Relaxed structures from a DFT study of P on N's site at the threading mixed (a+c) dislocation in AlN (P63mc)

They can include metastable forms and reference structures, such as a clean host or a free molecule. Learned potentials proposed many of the starting structures, and made any amorphous part.

The defect in the dipole's cell (Al336N335P), relaxed in r2SCAN:
672
Lattice="18.421 -18.8895 1.8583 18.7425 18.8895 -2.6399 0 0 9.9566" pbc="T T T"
N 16.726 11.744 -1.454
N 22.906 11.654 -1.538
Al 27.488 7.231 -1.406
N 19.848 11.696 -1.411
Al 25.942 9.851 -1.266
N 21.596 14.375 -1.261
N 15.438 14.512 -1.257
Al 13.51 9.911 -1.157
N 18.543 14.417 -1.201
Al 24.435 7.207 -1.079
Al 26.066 4.577 -1.047
Al 15.115 7.197 -1
Al 22.881 9.871 -0.994
Al 24.472 12.519 -1.011
Al 18.26 7.216 -0.883
Al 21.367 7.203 -0.909
Al 16.662 9.921 -0.933
Al 19.794 9.894 -0.882
Al 15.168 12.663 -0.903
N 20.425 17.103 -0.949
N 17.356 17.173 -0.924
Al 27.883 2.023 -0.778
Al 16.832 4.516 -0.8
Al 19.952 4.521 -0.772
Al 23.03 4.523 -0.846
Al 18.323 12.601 -0.768
Al 21.422 12.569 -0.807
Al 31.396 1.261 -0.667
Al 24.825 1.861 -0.685
Al 34.523 1.031 -0.615
Al 18.67 1.823 -0.584
Al 21.752 1.824 -0.611
Al 29.58 -0.521 -0.545
Al 17.048 15.349 -0.549
Al 20.121 15.29 -0.545
Al 26.608 -0.771 -0.417
N 31.871 4.68 -0.291
Al 18.944 18.021 -0.244
Al 9.448 0.452 -0.069
Al 33.415 3.717 -0.081
Al 28.426 -3.355 0.022
N 7.099 4.41 -0.014
Al 6.565 0.778 0.062
Al 3.513 0.871 0.076
Al 13.177 -3.684 0.235
N 28.985 4.633 0.337
N 8.831 7.087 0.294
Al 5.435 3.536 0.393
N 10.396 9.891 0.433
N 10.377 4.264 0.477
N 27.44 7.245 0.474
Al 30.348 -6.275 0.569
N 8.729 -4.673 0.638
Al 8.624 3.429 0.603
N 11.964 7.108 0.648
N 25.901 9.878 0.619
Al 11.768 -6.378 0.711
Al 30.558 3.863 0.748
Al 7.19 6.199 0.697
N 7.18 -7.281 0.797
N 26.051 4.556 0.834
N 24.414 7.209 0.807
N 13.528 9.923 0.761
Al 29.018 6.393 0.893
N 15.129 7.188 0.913
N 22.855 9.887 0.898
N 24.421 12.559 0.876
Al 10.257 -9.026 0.98
Al 10.28 -3.879 1.005
N 32.726 -1.502 0.983
N 13.677 4.409 0.961
N 23.039 4.509 1.046
Al 10.361 6.117 1.038
N 18.269 7.211 1.021
N 21.365 7.202 0.986
Al 27.474 9.001 1.045
N 16.668 9.927 0.977
N 19.784 9.906 1.017
N 15.172 12.673 1.006
N 27.926 1.948 1.107
N 16.852 4.496 1.108
N 19.969 4.508 1.128
N 18.3 12.623 1.135
N 21.385 12.598 1.089
Al 8.75 -6.42 1.208
N 5.842 -4.581 1.177
Al 32.412 -3.321 1.189
N 31.413 1.405 1.23
N 24.853 1.828 1.214
Al 11.936 8.962 1.187
N 29.557 -0.546 1.332
N 34.525 1.075 1.288
N 12.501 1.611 1.327
N 15.601 1.764 1.31
N 18.692 1.804 1.318
N 21.776 1.806 1.289
Al 25.983 6.343 1.309
N 16.961 15.373 1.349
Al 27.622 3.741 1.39
Al 13.557 6.255 1.415
Al 24.412 8.982 1.375
Al 13.553 11.75 1.356
N 20.054 15.327 1.352
N 7.808 -1.973 1.504
N 20.503 -0.904 1.52
N 23.577 -0.895 1.498
N 26.636 -0.826 1.48
Al 12.159 3.439 1.538
Al 22.927 6.306 1.544
Al 15.084 9.014 1.466
N 4.75 -1.836 1.618
N 11.321 -1.334 1.633
N 14.347 -0.995 1.633
N 17.426 -0.916 1.562
Al 24.609 3.636 1.636
Al 16.716 6.314 1.599
Al 19.838 6.313 1.636
Al 18.226 9.014 1.591
Al 21.336 8.989 1.56
Al 22.921 11.65 1.552
Al 16.707 11.727 1.622
N 22.329 -14.388 1.715
N 19.217 -14.332 1.735
Al 7.4 -3.753 1.737
N 19.222 -3.612 1.744
N 22.305 -3.615 1.713
Al 34.33 -0.751 1.652
Al 15.319 3.583 1.715
Al 21.542 3.614 1.748
Al 19.842 11.686 1.669
Al 15.319 14.466 1.74
N 18.885 18.059 1.654
N 25.407 -3.59 1.757
Al 31.325 -0.5 1.753
N 9.419 0.484 1.793
Al 18.446 3.616 1.773
N 33.388 3.796 1.79
Al 21.571 14.356 1.822
N 16.156 -14.265 1.895
N 20.931 -11.687 1.872
N 24.076 -11.742 1.926
N 22.539 -9.024 1.924
N 20.923 -6.318 1.863
N 24.041 -6.325 1.891
N 16.164 -3.633 1.859
N 28.526 -3.45 1.932
Al 23.356 0.922 1.925
Al 26.455 1.004 1.864
Al 29.559 1.357 1.899
Al 18.485 14.397 1.857
Al 18.863 -17.965 1.966
N 17.834 -11.644 1.976
N 19.423 -8.993 1.955
N 25.682 -9.038 2.039
N 17.833 -6.309 1.956
Al 4.423 -3.645 1.997
N 6.572 0.818 1.952
Al 14.125 0.834 2.008
N 3.529 0.899 1.974
Al 17.189 0.9 1.986
Al 20.269 0.91 1.966
Al 33.04 2.015 2.042
N 16.338 -8.981 2.131
N 27.19 -6.276 2.051
N 13.15 -3.76 2.101
Al 17.313 17.133 2.149
Al 20.39 17.078 2.126
Al 20.739 -15.293 2.222
N 14.774 -6.343 2.184
Al 19.001 -1.801 2.2
Al 22.076 -1.797 2.166
Al 25.164 -1.759 2.164
Al 28.262 -1.618 2.168
Al 11.177 0.521 2.178
Al 17.673 -15.243 2.308
N 14.767 -11.608 2.253
Al 15.939 -1.824 2.279
Al 9.494 -1.488 2.338
Al 6.362 -1.018 2.288
N 5.457 3.571 2.3
Al 22.471 -12.619 2.424
Al 17.726 -4.507 2.447
Al 20.786 -4.508 2.363
Al 23.884 -4.501 2.372
Al 12.898 -1.971 2.396
Al 3.27 -0.922 2.353
Al 19.374 -12.577 2.455
Al 20.975 -9.905 2.507
Al 24.093 -9.937 2.545
N 13.265 -8.976 2.451
Al 19.393 -7.202 2.518
Al 22.487 -7.216 2.479
N 30.405 -6.182 2.495
Al 27.034 -4.422 2.484
N 8.642 3.437 2.495
N 30.42 3.717 2.519
Al 16.317 -12.532 2.649
Al 17.895 -9.879 2.619
Al 25.62 -7.206 2.57
N 11.716 -6.346 2.589
N 7.215 6.215 2.606
N 11.724 -11.601 2.673
Al 27.231 -9.964 2.734
Al 16.339 -7.205 2.691
Al 14.714 -4.554 2.652
Al 8.201 1.593 2.655
Al 5.123 1.742 2.665
Al 2.045 1.806 2.674
Al 28.756 -7.153 2.832
N 10.151 -3.662 2.775
Al 31.961 4.615 2.823
N 28.957 6.36 2.773
Al 14.837 -9.856 2.883
N 10.206 -9 2.861
N 27.426 8.977 2.928
Al 13.295 -12.484 3.047
Al 13.295 -7.213 3.012
Al 7.099 4.369 3.049
N 10.415 6.119 2.96
N 8.694 -6.365 3.087
Al 11.707 -4.559 3.106
Al 30.488 -4.355 3.123
N 32.201 -3.435 3.064
N 11.968 8.954 3.105
N 25.929 6.311 3.196
Al 11.788 -9.859 3.27
N 27.523 3.67 3.255
N 13.585 6.242 3.325
N 24.375 8.965 3.264
N 13.565 11.775 3.262
N 12.141 3.449 3.43
N 22.888 6.283 3.438
Al 8.796 7.069 3.355
N 15.1 9.018 3.377
N 22.905 11.654 3.441
Al 10.266 -7.254 3.455
N 34.261 -0.749 3.534
N 24.546 3.596 3.527
Al 29.091 4.616 3.453
N 16.711 6.303 3.504
N 19.814 6.298 3.536
N 18.223 9.017 3.494
N 21.318 8.983 3.456
Al 10.346 9.864 3.5
N 16.716 11.756 3.533
N 7.296 -3.666 3.602
N 31.294 -0.532 3.623
N 15.298 3.563 3.621
N 21.496 3.584 3.646
Al 10.415 4.29 3.56
Al 27.487 7.232 3.573
N 19.846 11.698 3.568
N 18.413 3.591 3.676
Al 11.946 7.119 3.708
Al 25.941 9.851 3.713
N 21.593 14.375 3.715
N 15.403 14.528 3.657
Al 8.846 -4.63 3.758
N 23.309 0.885 3.825
N 26.41 0.958 3.765
N 29.518 1.304 3.791
Al 13.502 9.936 3.831
N 18.533 14.42 3.759
N 18.874 -17.937 3.868
Al 7.227 -7.263 3.895
N 4.348 -3.598 3.887
N 14.098 0.8 3.903
N 17.154 0.866 3.885
N 20.227 0.876 3.866
N 33.025 2.049 3.922
Al 26.065 4.578 3.931
Al 24.435 7.207 3.899
Al 32.651 -1.63 3.995
Al 13.653 4.453 4.022
Al 15.112 7.203 3.98
Al 16.658 9.927 4.047
Al 22.88 9.87 3.984
Al 24.472 12.519 3.967
N 20.418 17.105 4.026
N 20.754 -15.266 4.124
N 18.96 -1.835 4.098
N 22.038 -1.831 4.067
N 25.128 -1.797 4.066
N 28.223 -1.676 4.068
N 11.158 0.551 4.052
Al 23.03 4.522 4.132
Al 18.259 7.218 4.096
Al 21.367 7.203 4.069
Al 19.793 9.895 4.095
Al 15.153 12.681 4.079
N 17.338 17.174 4.057
N 17.676 -15.211 4.202
N 15.897 -1.864 4.175
N 9.435 -1.381 4.238
N 6.301 -0.962 4.19
Al 27.882 2.025 4.2
Al 16.831 4.518 4.178
Al 19.952 4.522 4.206
Al 18.323 12.604 4.209
Al 21.423 12.569 4.171
N 22.481 -12.598 4.326
Al 5.851 -4.601 4.275
N 17.682 -4.536 4.339
N 20.752 -4.532 4.261
N 23.857 -4.527 4.276
N 12.879 -2.026 4.274
N 3.21 -0.875 4.252
Al 31.394 1.247 4.303
Al 24.828 1.856 4.292
N 19.371 -12.558 4.351
N 20.967 -9.898 4.406
N 19.365 -7.212 4.413
N 22.472 -7.226 4.382
N 26.991 -4.474 4.391
Al 34.499 0.998 4.351
Al 12.502 1.678 4.398
Al 15.585 1.795 4.385
Al 18.671 1.823 4.394
Al 21.753 1.824 4.367
Al 20.123 15.29 4.43
N 16.3 -12.508 4.534
N 17.872 -9.872 4.511
N 24.099 -9.935 4.452
N 25.617 -7.226 4.483
N 14.651 -4.591 4.535
Al 29.571 -0.505 4.452
N 8.15 1.659 4.545
Al 17.075 15.351 4.451
Al 17.392 -17.019 4.594
N 27.248 -9.984 4.648
N 16.294 -7.218 4.579
Al 7.752 -2.046 4.604
Al 17.41 -0.892 4.641
Al 20.483 -0.885 4.598
Al 23.557 -0.873 4.575
Al 26.619 -0.791 4.558
N 1.999 1.847 4.572
N 5.081 1.79 4.563
N 28.754 -7.213 4.728
Al 4.715 -1.867 4.696
Al 11.292 -1.213 4.729
Al 14.334 -0.952 4.709
N 31.877 4.678 4.688
Al 18.943 18.025 4.736
Al 19.251 -14.366 4.818
Al 22.348 -14.418 4.79
N 14.798 -9.861 4.768
Al 19.209 -3.595 4.824
Al 22.282 -3.597 4.788
Al 25.374 -3.565 4.825
N 13.251 -12.496 4.924
N 13.237 -7.24 4.895
Al 20.913 -6.306 4.941
Al 16.163 -3.608 4.945
Al 28.477 -3.453 4.944
Al 9.446 0.452 4.91
Al 33.416 3.706 4.896
Al 16.214 -14.304 4.988
Al 24.068 -11.755 4.995
Al 20.944 -11.7 4.951
Al 19.433 -8.991 5.037
Al 22.531 -9.022 4.999
Al 17.838 -6.296 5.04
Al 24.016 -6.311 4.963
N 11.622 -4.639 4.973
N 30.142 -4.42 4.975
Al 6.562 0.778 5.04
N 7.097 4.408 4.964
Al 17.869 -11.658 5.063
Al 25.655 -9.041 5.105
Al 27.141 -6.266 5.118
Al 3.508 0.87 5.054
N 11.74 -9.881 5.151
Al 16.366 -8.979 5.22
Al 13.178 -3.684 5.213
Al 14.823 -11.628 5.347
N 10.207 -7.285 5.333
Al 14.795 -6.323 5.278
N 28.987 4.633 5.315
N 8.827 7.082 5.272
Al 30.298 -6.278 5.404
Al 5.433 3.535 5.371
N 10.378 9.876 5.415
Al 13.309 -8.988 5.546
N 10.377 4.265 5.455
N 27.441 7.244 5.452
N 8.728 -4.672 5.617
Al 8.623 3.429 5.581
N 11.964 7.112 5.625
N 25.902 9.877 5.597
Al 11.768 -6.378 5.69
Al 30.561 3.863 5.72
Al 7.188 6.197 5.676
N 13.516 9.961 5.745
Al 11.785 -11.628 5.773
N 7.179 -7.281 5.775
N 26.052 4.556 5.812
N 24.415 7.208 5.785
N 32.691 -1.463 5.882
N 13.676 4.412 5.939
Al 29.02 6.393 5.871
N 15.124 7.198 5.891
N 22.856 9.886 5.876
N 24.423 12.558 5.854
Al 10.257 -9.026 5.958
Al 10.28 -3.879 5.982
N 23.038 4.51 6.024
Al 10.361 6.117 6.015
N 18.267 7.213 5.999
N 21.364 7.201 5.964
Al 27.475 9.001 6.023
N 16.666 9.934 5.953
N 19.785 9.903 5.995
N 15.161 12.714 5.994
N 27.929 1.949 6.085
N 16.85 4.499 6.086
N 19.968 4.509 6.106
N 18.308 12.623 6.113
N 21.389 12.596 6.067
Al 8.75 -6.42 6.186
N 5.841 -4.58 6.154
N 31.412 1.406 6.203
N 24.85 1.831 6.19
Al 11.934 8.968 6.163
Al 32.655 -3.217 6.347
N 29.561 -0.549 6.329
N 34.517 1.078 6.254
N 12.501 1.612 6.305
N 15.601 1.765 6.288
N 18.691 1.805 6.296
N 21.774 1.807 6.267
Al 25.983 6.343 6.288
Al 13.497 11.823 6.337
N 20.09 15.328 6.327
N 17.075 15.374 6.346
N 26.618 -0.816 6.447
Al 27.623 3.743 6.367
Al 13.556 6.258 6.393
Al 15.075 9.03 6.439
Al 24.413 8.981 6.354
N 17.343 -16.986 6.488
N 7.807 -1.972 6.482
N 17.425 -0.915 6.54
N 20.501 -0.903 6.498
N 23.57 -0.892 6.474
Al 12.159 3.44 6.516
Al 22.927 6.307 6.523
Al 21.337 8.988 6.539
Al 22.924 11.647 6.53
N 4.747 -1.836 6.595
N 11.321 -1.333 6.611
N 14.347 -0.994 6.611
Al 34.321 -0.739 6.639
Al 24.608 3.638 6.613
Al 16.713 6.318 6.576
Al 19.837 6.314 6.614
Al 18.224 9.017 6.569
Al 16.701 11.734 6.593
Al 19.845 11.681 6.646
N 18.914 18.069 6.63
N 22.327 -14.39 6.693
N 19.212 -14.336 6.713
Al 7.4 -3.753 6.715
N 19.22 -3.611 6.722
N 22.298 -3.613 6.69
N 25.386 -3.582 6.731
Al 15.318 3.585 6.693
Al 21.542 3.615 6.726
N 20.921 -6.318 6.842
N 16.163 -3.633 6.838
N 28.441 -3.437 6.837
Al 31.325 -0.493 6.755
N 9.418 0.484 6.772
Al 26.45 1.012 6.839
Al 18.445 3.617 6.751
N 33.388 3.794 6.767
Al 21.592 14.353 6.802
Al 15.441 14.496 6.794
Al 18.852 -17.971 6.944
N 16.155 -14.269 6.872
N 20.93 -11.688 6.85
N 24.075 -11.743 6.904
N 19.423 -8.994 6.933
N 22.537 -9.024 6.902
N 17.832 -6.309 6.934
N 24.036 -6.324 6.87
N 6.571 0.818 6.929
Al 20.268 0.911 6.944
Al 23.354 0.925 6.902
Al 29.567 1.379 6.888
Al 18.546 14.389 6.855
N 17.833 -11.645 6.954
N 25.678 -9.04 7.017
N 27.173 -6.268 7.033
Al 4.423 -3.645 6.974
Al 14.125 0.835 6.986
N 3.526 0.9 6.951
Al 17.189 0.9 6.964
Al 33.039 2.016 7.025
N 16.338 -8.981 7.109
N 13.151 -3.76 7.079
Al 22.072 -1.795 7.144
Al 25.15 -1.751 7.143
Al 28.224 -1.594 7.121
Al 17.349 17.147 7.128
Al 20.408 17.078 7.105
Al 20.736 -15.295 7.201
N 14.768 -11.609 7.231
N 14.774 -6.343 7.162
Al 18.999 -1.8 7.178
Al 11.177 0.522 7.156
Al 17.668 -15.251 7.284
N 30.314 -6.24 7.299
Al 20.782 -4.508 7.342
Al 23.869 -4.5 7.349
Al 30.018 -4.371 7.331
Al 15.938 -1.824 7.257
Al 9.494 -1.488 7.315
Al 6.361 -1.018 7.266
Al 3.269 -0.921 7.331
N 5.456 3.571 7.278
Al 19.372 -12.58 7.433
Al 22.47 -12.62 7.403
N 13.266 -8.977 7.43
Al 17.725 -4.507 7.425
Al 12.898 -1.971 7.374
Al 20.974 -9.906 7.486
Al 24.09 -9.938 7.524
Al 19.392 -7.202 7.496
Al 22.484 -7.217 7.458
Al 26.965 -4.42 7.463
N 8.641 3.438 7.473
N 30.419 3.709 7.492
Al 16.317 -12.536 7.627
Al 17.895 -9.881 7.597
Al 25.612 -7.209 7.552
N 11.717 -6.346 7.568
Al 14.714 -4.554 7.63
Al 8.201 1.594 7.633
Al 5.122 1.743 7.643
N 7.216 6.217 7.585
N 11.726 -11.602 7.652
Al 27.223 -9.972 7.716
Al 16.338 -7.205 7.669
Al 2.044 1.807 7.652
N 10.207 -9.001 7.839
Al 28.747 -7.174 7.8
N 10.153 -3.662 7.752
Al 31.96 4.612 7.801
N 28.958 6.358 7.751
Al 14.838 -9.857 7.861
N 10.415 6.117 7.937
N 27.426 8.976 7.906
Al 13.297 -12.486 8.025
Al 13.295 -7.213 7.99
Al 7.099 4.37 8.028
N 8.695 -6.365 8.065
Al 11.708 -4.559 8.084
N 32.658 -3.17 8.094
N 11.97 8.945 8.08
Al 11.789 -9.86 8.248
N 27.524 3.67 8.233
N 25.929 6.31 8.174
N 24.375 8.965 8.242
N 13.586 6.24 8.304
Al 8.798 7.072 8.335
N 15.108 9.007 8.35
N 13.566 11.745 8.266
Al 10.267 -7.255 8.433
N 12.141 3.448 8.408
Al 29.092 4.614 8.432
N 22.888 6.283 8.417
N 21.319 8.983 8.434
N 34.325 -0.682 8.526
N 24.545 3.598 8.505
Al 10.414 4.289 8.538
N 16.714 6.299 8.481
N 19.815 6.297 8.514
N 18.226 9.014 8.472
Al 10.359 9.872 8.478
N 7.301 -3.666 8.579
N 31.335 -0.512 8.625
N 15.298 3.562 8.6
N 21.496 3.584 8.625
Al 8.85 -4.63 8.735
N 26.401 0.97 8.74
N 18.413 3.59 8.654
Al 11.945 7.114 8.686
N 18.87 -17.935 8.844
N 20.226 0.876 8.845
N 23.307 0.887 8.804
N 29.523 1.305 8.772
Al 7.229 -7.264 8.873
N 4.361 -3.598 8.864
N 14.098 0.799 8.881
N 17.154 0.866 8.863
N 33.032 2.062 8.908
N 22.035 -1.83 9.045
N 25.122 -1.79 9.046
N 28.183 -1.635 9.01
Al 32.742 -1.557 9.029
N 11.158 0.551 9.03
Al 13.653 4.451 9
N 20.753 -15.266 9.102
N 18.959 -1.835 9.076
N 17.674 -15.211 9.177
N 20.753 -4.532 9.24
N 15.897 -1.864 9.153
N 9.437 -1.381 9.216
N 6.306 -0.962 9.168
N 3.222 -0.873 9.229
N 19.371 -12.558 9.329
N 22.482 -12.597 9.305
Al 5.86 -4.603 9.253
N 17.682 -4.537 9.318
N 23.857 -4.525 9.254
N 12.879 -2.026 9.252
N 20.968 -9.897 9.385
N 24.102 -9.931 9.431
N 19.366 -7.212 9.392
N 22.477 -7.225 9.361
N 26.996 -4.446 9.371
Al 12.503 1.678 9.376
Al 15.585 1.795 9.364
N 16.3 -12.509 9.512
N 17.873 -9.872 9.489
N 25.632 -7.217 9.464
N 14.651 -4.591 9.513
N 8.152 1.66 9.523
N 5.085 1.791 9.541
Al 17.389 -17.017 9.57
N 27.253 -9.978 9.631
N 16.294 -7.218 9.557
Al 7.756 -2.047 9.582
Al 17.41 -0.892 9.619
Al 20.482 -0.885 9.577
Al 23.552 -0.871 9.556
N 2.007 1.851 9.55
N 14.798 -9.862 9.747
N 28.801 -7.188 9.727
P 30.553 -4.122 9.678
Al 4.723 -1.868 9.674
Al 11.293 -1.213 9.707
Al 14.334 -0.952 9.688
Al 19.25 -14.366 9.796
Al 22.348 -14.417 9.768
Al 19.209 -3.595 9.802
Al 22.282 -3.596 9.768
Al 25.368 -3.557 9.813
N 13.251 -12.499 9.903
Al 20.944 -11.699 9.929
N 13.237 -7.24 9.874
Al 20.915 -6.306 9.92
Al 24.023 -6.309 9.943
Al 16.163 -3.608 9.924
Al 16.214 -14.304 9.966
Al 24.069 -11.753 9.974
Al 17.869 -11.658 10.041
Al 19.434 -8.991 10.015
Al 22.533 -9.021 9.978
Al 17.839 -6.296 10.018
N 11.622 -4.639 9.951
N 11.74 -9.882 10.129
Al 25.66 -9.035 10.086
Al 27.166 -6.249 10.1
Al 16.366 -8.979 10.199
Al 14.823 -11.629 10.325
N 10.208 -7.285 10.311
Al 14.795 -6.324 10.257
Al 13.309 -8.989 10.524
Al 11.786 -11.628 10.751
N 17.36 -16.969 11.467
